Calculated properties

At the rev-vdW-DF2 level, Ru(Me-amd)(CO) adsorbed on Al-terminated RuAl(100) (Me-amd: N,N'-dimethylacetamidinate) shows a shortest Ru–Al bond length between adsorbate and surface of 2.36 Å, a nearest-neighbour distance from adsorbate Ru to surface Ru of 3.12 Å, a shortest N–Al bond length between adsorbate and surface of 1.96 Å, a shortest C–Al bond length between adsorbate and surface of 2.54 Å, a shortest O–Al bond length between adsorbate and surface of 2.00 Å and a longest ruthenium-nitrogen bond length in the adsorbate of 2.36 Å.